DFT results

Within PBEsol, a neutral zirconium-on-nickel antisite defect in C15 Ni2Zr (24-atom supercell) is found to have a density of states N(E) averaged over approximately E_F ± 0.4 eV of 1.016 states/eV per atom.
The (11-20) surface of Y2GaInN4 (R-3m) (8.4 Å film) was studied in HSEsol, where its E_vac − E_VBM equals 4.28 eV.
The (11-20) facet of CrTiSb2 (P-3m1) (thickness t = 4.0 Å) was studied in PBE (remark: doubtful: it includes the strain energy of another functional's geometry), where its surface energy σ equals 0.90 J m-2.
AlGaIn3Sb5 (Pm) was studied in PET-OMAD-S (machine-learned potential), where its bulk modulus B_0 equals 46 GPa.
Within r2SCAN, Si7Ge (R3) is found to have a length of lattice vector a of 9.445 Å and a unit cell dimension c of 5.778 Å.
The (11-20) surface of Mg2SSe (P3m1) (4.1 Å film) was studied in PBE, where its E_vac − E_VBM equals 6.14 eV.
The (11-20) facet of AlGaInP3 (P3m1) (thickness t = 5.9 Å) was studied in HSE06@PBE, where its calculated bandgap energy equals 1.20 eV.
Within r2SCAN, the (001) facet of Ni5Pd (P2/m) (thickness t = 6.1 Å) is found to have a magnetic moment per atom of 0.75 μ_B/atom.
Within PET-OMAD-S (machine-learned potential), ZrHf2C3 (P-3m1) is found to have a mean atomic volume of 12.4 Å³/atom.
Within optB88-vdW, a two-dimensional structure of TiHf2Se6 (C2/m) (1L nanosheet) is found to have an E_form of -1.27 eV per atom.
Within LAK, Au5Sb (R32) (remark: doubtful) is found to have a density of states N(E) averaged over approximately E_F ± 0.4 eV of 0.277 states/eV per atom.
Within PET-MAD-S 1.6 (machine-learned potential), Sn2Pb2SeS3 (P4/mmm) is found to have an E_form of -0.54 eV per atom.
Within r2SCAN, substitutional calcium on the potassium site (10-fold site) in CdK4As2 (R-3m) (1-in-16 replacement) is found to have a substitution energy of -0.04 eV.
Measurements on BP (F-43m) find a formation enthalpy of -29 kcal/mol (cubic, 295 K, from violet phosphorus). Within MACE-MPA-0 (machine-learned potential), c-boron phosphide is found to have an E_form of -0.41 eV per atom.
Within PBE, the (11-20) surface of CoNiAs2 (P-3m1) (5.4 Å film) is found to have a surface energy σ of 1.13 J m-2.
The (11-20) facet of Ni2LaSi (R-3m) (thickness t = 8.0 Å) was studied in PBE, where its work function equals 3.66 eV.